{"compound": "cubic GaP (gallium phosphide)", "space_group": "F-43m", "system": "Ga-site Y at the (111) ISF, defect charge of 0", "method": "r2SCAN (VASP)", "remark": "not checked against measurements", "segregation energy (on the site nearest the fault plane, negative if bound) [eV]": -0.198, "change in the fault energy per 1% of sites (of the Ga sites, estimated for a dilute random solution) [mJ/m²]": -3.6}
{"compound": "Si-terminated IrSi(011) slab with In substituted at one Si site 1.5 Å below the surface", "system": "indices refer to a cell with b < a < c", "method": "rev-vdW-DF2", "remark": "this method missed its lab check on pure metals; metastable, as the impurity lies lower away from the site; reference state: a whole plane shifted sideways, so it may depend on the slab's size", "segregation energy (from the like site 4.5 Å deep, negative if this site is favored) [eV]": 0.16}
{"compound": "hexagonal GaN (gallium nitride)", "space_group": "P63mc", "system": "Cu interstitial at the (0001) I2 stacking fault, defect charge of +1", "method": "PBEsol on r2SCAN geometries", "remark": "not checked against measurements", "segregation energy (on the lowest site in the fault, negative if bound, from the side of the polar fault on which the guest's energy is lower) [eV]": -0.072}
{"compound": "cubic BN (boron nitride)", "space_group": "F-43m", "system": "Ga replacing B at the coherent twin interface with (111) twin plane, rotation twin, q = 0", "method": "HSE06 on r2SCAN geometries", "remark": "not checked against measurements", "segregation energy (on the site nearest the fault plane, negative if bound) [eV]": -0.148, "segregation energy (on the lowest site near the fault, negative if bound) [eV]": -0.154}
{"compound": "cubic Mo (molybdenum)", "space_group": "Im-3m", "system": "Mg substituting for Mo at the unstable stacking fault for 1/2[1-11] slip on (110)", "method": "PBEsol on r2SCAN geometries", "remark": "not checked against measurements", "segregation energy (on the site nearest the fault plane, negative if bound) [eV]": -0.343}
{"compound": "Cu", "space_group": "Fm-3m", "system": "Sb on Cu's site at the coherent twin boundary on (111)", "method": "PBEsol on r2SCAN geometries", "remark": "not checked against measurements", "segregation energy (on the site nearest the fault plane, negative if bound) [eV]": -0.079}
{"compound": "cubic Ru (ruthenium)", "space_group": "Fm-3m", "system": "Ga replacing Ru at the coherent twin interface with (111) twin plane", "method": "r²SCAN", "remark": "not checked against measurements; the reference site may not be converged", "segregation energy (on the site nearest the fault plane, negative if bound) [eV]": 0.141, "segregation energy (on the lowest site near the fault, negative if bound) [eV]": -0.060}
{"compound": "cubic SiC (silicon carbide)", "space_group": "F-43m", "system": "In_Si at the (111) extrinsic stacking fault, defect charge of -1", "method": "PBEsol on r2SCAN geometries", "remark": "not checked against measurements", "segregation energy (on the site nearest the fault plane, negative if bound, from the side of the polar fault on which the guest's energy is lower) [eV]": 0.088, "segregation energy (on the lowest site near the fault, negative if bound, from the side of the polar fault on which the guest's energy is lower) [eV]": -0.027}
{"compound": "NiAl", "space_group": "Pm-3m", "system": "Cu on Ni's site at the antiphase boundary on (110), with a shift of 1/2[1-11], after sliding sideways from the ideal structure", "method": "PBEsol on r2SCAN geometries", "remark": "not checked against measurements", "segregation energy (on the site nearest the fault plane, negative if bound) [eV]": -0.131}
{"compound": "Rh", "space_group": "Fm-3m", "system": "interstitial O at the coherent twin boundary on (111)", "method": "PBEsol on r2SCAN geometries", "remark": "not checked against measurements", "segregation energy (on the lowest site in the fault, negative if bound) [eV]": 0.009}
{"compound": "AlN", "space_group": "P63mc", "system": "O on N's site at the I1 stacking fault on (0001), charge +1", "method": "r²SCAN", "remark": "not checked against measurements", "segregation energy (on the site nearest the fault plane, negative if bound, from the side of the polar fault on which the guest's energy is lower) [eV]": 0.210, "segregation energy (on the lowest site near the fault, negative if bound, from the side of the polar fault on which the guest's energy is lower) [eV]": 0.004}
{"compound": "cubic Al3Sc (scandium trialuminide)", "space_group": "Pm-3m", "system": "Al replacing Sc at an intrinsic superlattice stacking fault with (111) fault plane, R = 1/3[-1-12]", "method": "PBEsol on r2SCAN geometries", "remark": "not checked against measurements", "segregation energy (on the site nearest the fault plane, negative if bound) [eV]": -0.370}
{"compound": "cubic GaSb (gallium antimonide)", "space_group": "F-43m", "system": "Cu interstitial at the (111) ISF, defect charge of +1", "method": "r²SCAN", "remark": "not checked against measurements", "segregation energy (on the lowest site in the fault, negative if bound, from the side of the polar fault on which the guest's energy is lower) [eV]": -0.094}
{"compound": "F substituting for one Si atom at a depth of 0.6 Å in Co/Si-terminated CoSi(100)", "system": "F displaced from the lattice site after relaxation", "method": "RPBE on rescaled rev-vdW-DF2 geometries", "remark": "the same calculation in rev-vdW-DF2 missed its lab check on pure metals; metastable, as the impurity lies lower away from the site", "segregation energy (from the like site 4.4 Å deep, negative if this site is favored) [eV]": -2.64}
{"compound": "cubic Au (gold)", "space_group": "Fm-3m", "system": "W substituting for Au at the unstable stacking fault for 1/6[11-2] slip on (111)", "method": "r²SCAN", "remark": "not checked against measurements", "segregation energy (on the site nearest the fault plane, negative if bound) [eV]": 0.141, "segregation energy (on the lowest site near the fault, negative if bound) [eV]": 0.011, "change in the fault energy per 1% of sites (estimated for a dilute random solution) [mJ/m²]": 7.4}
{"compound": "hexagonal ZnO (zinc oxide)", "space_group": "P63mc", "system": "substitutional Mg solute on the Zn site at the (0001) growth fault (I1), defect charge of 0", "method": "HSE06 on r2SCAN geometries", "remark": "not checked against measurements", "segregation energy (on the site nearest the fault plane, negative if bound) [eV]": 0.006, "segregation energy (on the lowest site near the fault, negative if bound) [eV]": 0.000}
{"compound": "hexagonal Ti (titanium)", "space_group": "P63/mmc", "system": "substitutional Li solute on the Ti site at the (0001) deformation fault (I2)", "method": "r²SCAN", "remark": "not checked against measurements; this method probably overstates the magnetism", "segregation energy (on the site nearest the fault plane, negative if bound) [eV]": -0.150}
{"compound": "Si", "space_group": "Fd-3m", "system": "N on Si's site at the extrinsic stacking fault on (111), charge +1", "method": "PBEsol on rescaled r2SCAN geometries (VASP)", "remark": "not checked against measurements", "segregation energy (on the site nearest the fault plane, negative if bound) [eV]": 0.039, "segregation energy (on the lowest site near the fault, negative if bound) [eV]": -0.001}
{"compound": "Ge", "space_group": "Fd-3m", "system": "interstitial Pt at the coherent twin boundary on (111), charge 0", "method": "HSE06 on r2SCAN geometries (VASP)", "remark": "not checked against measurements", "segregation energy (on the lowest site in the fault, negative if bound) [eV]": -0.143}
{"compound": "substitutional Al on the Ti site 1.0 Å below the Si-terminated C49-TiSi2(021) surface", "system": "axes a < c < b, Al relaxes off the site", "method": "r2SCAN+rVV10 on rescaled rev-vdW-DF2 geometries", "remark": "the same calculation in rev-vdW-DF2 missed its lab check on pure metals; the real surface would probably be partly covered by its own adatoms; reference state: metastable, as a structure with a displaced host atom lies lower", "segregation energy (from the like site 4.5 Å deep, negative if this site is favored) [eV]": -1.29}
{"compound": "cubic InP (indium phosphide)", "space_group": "F-43m", "system": "Mg replacing In at the coherent twin interface with (111) twin plane, rotation twin, q = -1", "method": "PBEsol on rescaled r2SCAN geometries (VASP)", "remark": "not checked against measurements; uncertain by about 0.005 eV from the potential step across the fault", "segregation energy (on the site nearest the fault plane, negative if bound, from the side of the polar fault on which the guest's energy is lower) [eV]": 0.000, "segregation energy (on the lowest site near the fault, negative if bound, from the side of the polar fault on which the guest's energy is lower) [eV]": -0.002}
{"compound": "cubic InAs (indium arsenide)", "space_group": "F-43m", "system": "As replacing In at the coherent twin interface with (111) twin plane, rotation twin, q = 0", "method": "r²SCAN", "remark": "not checked against measurements", "segregation energy (on the site nearest the fault plane, negative if bound) [eV]": -0.017, "segregation energy (on the lowest site near the fault, negative if bound) [eV]": -0.047, "change in the fault energy per 1% of sites (estimated for a dilute random solution) [mJ/m²]": -0.6}
{"compound": "Cl in place of one Si atom 0.6 Å below the Ni-terminated δ-Ni2Si(100) surface", "system": "axes b < a < c, Cl relaxes off the site", "method": "BEEF-vdW on rescaled rev-vdW-DF2 geometries", "remark": "the same calculation in rev-vdW-DF2 missed its lab check on pure metals; reference state: metastable, as a structure with a displaced host atom lies lower", "segregation energy (from the like site 3.5 Å deep, negative if this site is favored) [eV]": -3.51}
{"compound": "Nb", "space_group": "Im-3m", "system": "Sc on Nb's site at the coherent twin boundary on (112), after sliding sideways from the ideal structure", "method": "r²SCAN", "remark": "not checked against measurements; the reference site may not be converged", "segregation energy (on the site nearest the fault plane, negative if bound) [eV]": -0.153}